Crystal; Space group; System; Method; Remark; Result; experiment
SrNi4Sn2; I4/mcm, No. 140; -; DFT (r2SCAN); -; formation energy from the elements -0.28 eV/atom; -
ZnBeGe2N4; I-4, No. 82; -; hybrid DFT (HSE06); -; calculated VBM–CBM gap 3.83 eV; -
Ca5Ga2Bi6; Pbam; -; r2SCAN+rVV10; -; net magnetic moment μ 0.00 Bohr magnetons per atom; -
La3SbN2; Pmmn, No. 59; -; DFT (r2SCAN); -; formation energy from the elements -1.55 eV/atom; -
Cu12As4S13 tennantite; -; (110)-oriented surface; RPBE; -; DFT-RPBE adsorption energy E_ads of N 1.70 eV; -
ZnPSeS2; C2/m; -; r2SCAN+D4; -; formation energy from the elements -0.48 eV/atom; -
Ruddlesden-Popper Sr4Fe3O10; -; -; r2SCAN+U; -; volume 12.1 Å3/atom; -
BaSrZrSnO6; F-43m, No. 216; -; hybrid DFT (HSE06); -; "calculated minimum direct energy gap 6.11 eV; calculated E_g (with SOC) 6.11 eV"; -
Nb3WS8; R3m; -; r2SCAN+rVV10; the magnetic order is undecided; net magnetic moment μ 0.21 Bohr magnetons per atom; -
hexagonal tantalum disilicide; -; -; DFT (r2SCAN); -; "mass density 9.12 g/cc; E_compound − E_competing phases -99 meV/atom; cohesive energy of the solid 6.20 eV/atom; electronic density of states at the Fermi level N(E_F) 0.31 per eV per atom"; density 9.14 g/cm³ (given as specific gravity)
Ag2ZnSnS4; I-42m; -; HSE06+D3; -; net magnetic moment μ 0.00 Bohr magnetons per atom; -
La2IrCu3; R-3m, No. 166; (11-20)-oriented surface; DFT (r2SCAN); -; electron work function 2.80 eV; -
spinel ZnSc2O4; -; -; DFT (r2SCAN); -; "elongation of the equilibrium morphology 1; degree of flatness of the equilibrium particle shape 1; percentage of total facet area from the dominant form in the equilibrium morphology 45 %; Wulff-shape surface energy Σγ_hkl A_hkl/ΣA_hkl 1.38 J m-2; formation energy at a particle size of 5 nm -3.052 eV/atom; sphericity of the Wulff shape 0.94"; -
double perovskite LiLa2RuO6; -; -; DFT (r2SCAN); -; formation energy from the elements -2.71 eV/atom; -
CaReN3; C2/c; -; DFT (r2SCAN); -; net magnetic moment μ 0.00 Bohr magnetons per atom; -
ScNbFe4; F-43m; (111) surface; DFT (r2SCAN); -; "O adsorption energy (r2SCAN) -2.56 eV; C adsorption energy (r2SCAN) 0.91 eV; E_ads(C) − E_ads(O) (r2SCAN) 3.472 eV"; -